GaAg3 (space group P-6m2), on the lattice of AuAg3 | GGA-PBEsol | ρph(300 K) in the ab plane: 6.091 μΩ-cm | phonon contribution to the c-axis resistivity at 300 K: 5.178 μΩ-cm | dimensionless electron–phonon coupling λel-ph: 0.322 | electron MFP at 300 K: 20.84 nm